First-principles data

## charge-compensated Sm-doped tetragonal ZrO2 (P42/nmc) with Sm on 18.8% of cation sites and vacancies on 4.69% of O sites, fully relaxed Zr26Sm6O61 supercell, one special quasi-random structure
DFT (LDA) results
remark: not checked against measurements; the tetragonal cell is distorted, and is tetragonal only on average; nearer to cubic than to tetragonal
shortest edge of the pseudocubic cell: 5.106 Å
middle edge of the pseudocubic cell: 5.111 Å
longest edge of the pseudocubic cell: 5.115 Å

## Si(100)-(2×1):F with one F per dimer atom, etch step F2(g) → F (on a further Si) + F (on the site's neighbour Si and a further Si), with the surface's Si-Si parted (the first reaction of F2 near the C-Si back bond of (*Si)2CF2; once the site has reacted with 1 F2; C in place of the reacting Si atom), in-plane cell area of 1.18 nm²
r2SCAN+rVV10 results
remark: this method missed its lab check on barriers; another bond may react more easily; no saddle was found
activation barrier (from the start of the path): 0.00 eV